First-principles data

B1 BaS, neutral copper interstitial, periodic cell with 32 atoms
functional: DFT (PBEsol)
largest shift of a host atom: 0.306 Å

rock-salt HfN [Fm-3m], neutral carbon interstitial, periodic cell with 32 atoms
functional: DFT (r2SCAN)
density of states within about 0.4 eV of the Fermi level: 0.261 states/eV per atom

Ni4GeSi3 [R3]
functional: DFT (r2SCAN)
density of states within about 0.4 eV of the Fermi level: 0.356 states/eV per atom

MgIn2Se4 [R-3m], neutral magnesium on the indium site, 28 atoms per supercell, pure elements as reference
functional: rev-vdW-DF2
defect formation energy: -0.62 eV